Calculated properties

LaFBr2 [P63/mmc], -0.75% uniaxial strain along [11-20]
functional: rVV10
calculated band gap: 3.35 eV

SrMgTl2Cl6 [R-3]
functional: r2SCAN+rVV10+SOC
formation energy: -1.97 eV/atom

V4Ni [C2/m], -1.5% biaxial strain in the (001) plane
functional: r2SCAN
remark: without LO-TO splitting
highest zone-center phonon frequency: 301 cm-1

Pt2Cu3 [R-3m]
functional: r2SCAN+D3(BJ)
density of states within about 0.2 eV of the Fermi level: 0.349 states/eV per atom

BaAg2S2 [I4/mmm]
functional: r2SCAN
formation energy: -1.03 eV/atom

In2Ga5As7 [I-4m2]
functional: HSE03+SOC
calculated smallest direct gap: 0.653 eV

ScGa2Al3 [P-4m2]
functional: TM
calculated band gap: 0.00 eV

In4AlN4As [Imm2]
functional: PBEsol
transverse speed of sound in a polycrystal: 2.644 km/s
elastic Debye temperature: 346.8 K

luzonite-type In0.25Ga0.75P [P-43m]
functional: WC
formation energy: -0.33 eV/atom

Ge7C3 [Imm2]
functional: PBEsol
lowest optical phonon at the zone centre (negative if imaginary): 56.72 cm⁻¹

Al3Ni2 [Immm], +2% biaxial strain in the (100) plane
functional: PBEsol
volume: 13.3 Å³/atom

Fe3Ni2 [C2/m]
functional: PBEsol
lattice constant a: 11.47 Å
lattice constant b: 3.982 Å
lattice constant c: 2.421 Å
density: 8.681 g/cm³
mean distance to the nearest neighbour: 2.398 Å
β of the conventional cell: 99.70 °

ordered Zn0.5Cd0.5S0.5Se0.5 [Cm], -0.5% biaxial strain in the (001) plane
functional: r2SCAN
lattice constant a: 15.05 Å
lattice constant b: 4.028 Å
lattice constant c: 7.106 Å
density: 5.021 g/cm³
mean distance to the nearest neighbour: 2.420 Å
shortest distance from S to its first shell of neighbours: 2.319 Å

MgAu2SnSe3Te [Cm]
functional: sX-LDA
calculated band gap: 0.23 eV

Mg6CuGa [I4/mmm]
functional: SevenNet-0 (machine-learned potential)
volume: 20.0 Å³/atom

NiCo2GeSi2 [P4mm]
functional: r2SCAN
remark: without LO-TO splitting
highest zone-center phonon frequency: 415 cm-1